Calculated properties

When LiZn2ScO4 [Aem2] is calculated with HSE, the calculated bandgap energy is 4.33 eV.
When eriochalcite (H₄CuO₂Cl₂) (at 5 GPa) is calculated with rev-vdW-DF2, the calculated bandgap energy is 0.40 eV.
We ran GGA-PBEsol on Cd₃ZnTe₄ [P-43m] and found that its calculated bandgap energy is 0.75 eV.
We ran RS-DDH+SOC on RbKSnCl₆ [I-4] and found that its calculated bandgap energy is 5.57 eV.
When Sr₂CdGeN [P2₁/m] (-3% biaxial strain in the (001) plane, other dimensions held) is calculated with vdW-DF2, the calculated bandgap energy is 0.00 eV.
We ran HSE on CaCoNiGa₂ [P4₂/mmc] and found that its calculated bandgap energy is 0.00 eV.
We ran TASK on Ag₂TeCl₆ [R-3] (-1% biaxial strain in the (11-20) plane) and found that its calculated bandgap energy is 3.10 eV.
When Ru₂As₂TeSe [P-1] (at 2 GPa) is calculated with GLLB-SC, the calculated bandgap energy is 1.18 eV.